Computed values

[PBEsol] ordered Rb0.5K0.5Re2As2(010) surface [#12], 5.9 Å film (remark: doubtful: it includes the strain energy of another functional's geometry): surface energy γ = 1.49 J m⁻²
[r2SCAN+rVV10] Mn3Sn [P63/mmc], (0001) surface, 6.4 Å film: density of states within about 0.2 eV of the Fermi energy = 0.897 states/eV per atom, spin polarization around the Fermi energy = -41.83 %, largest local magnetic moment (spin contribution) = 3.405 Bohr magnetons
[r2SCAN+rVV10] PbTe (lead(II) telluride) [#225], Bi incorporated on the Te sublattice, 1 in 16 (remark: doubtful): substitutional energy = 1.57 eV
[PBEsol] SiO2 [P21], Al substituting for Si (site 2 of 2), 1 in 12: calculated max. energy gap near EF = 5.377 eV, calculated electronic gap between occupied and empty levels = 0.000 eV [measured: undoped SiO2 (amorphous, fused silica): band gap = 8.9 eV]
[PBEsol] AgYSb2(100) surface [#129], 8.6 Å film: surface energy γ = 1.04 J m⁻²
[vdW-DF2] ordered Ge0.5Si0.5CrTe3 [#146], ultrathin sheet, 4 layers: total magnetic moment per atom = 0.60 μB/atom
[r2SCAN+D3(BJ)] zircon thorium orthogermanate, La incorporated on the Th sublattice, 1 in 6: net spin magnetisation per cell = 1 Bohr magnetons, largest local magnetic moment (spin contribution) = 0.084 Bohr magnetons
[BLYP] SnSi3CGe3(010) surface [#8], 3.8 Å film: calculated VBM–CBM gap = 0.00 eV
[HSEsol] Zn3Be2SeSTe3 [#6]: calculated VBM–CBM gap = 1.46 eV
[r2SCAN+D3(BJ)-ATM] HfSrTe6 [#38]: density of states within about 0.2 eV of the Fermi energy = 0.317 states/eV per atom
[PBE] NiCoGeSi3 [#160], Al incorporated on the Ni sublattice, 1 in 4: substitutional energy = 2.63 eV
[PBEsol] β-carborundum(110) surface, 15.4 Å film, hydrogen-capped: ionization potential = 5.05 eV
[LDA] ordered GeS0.5Te0.5(010) surface [#8], 6.0 Å film: calculated VBM–CBM gap = 0.65 eV
[PBE] β-tin(IV) nitride [#176] (remark: without LO-TO splitting): highest phonon wavenumber at q = 0 (without LO–TO splitting) = 732 cm^-1
[HSE06@PBE] GaAlN2 [Pmn21], (100) surface, 7.9 Å film: calculated VBM–CBM gap = 3.34 eV
[PBE] Al2NiRu(110) surface [#123], 10.5 Å film: WF = 4.93 eV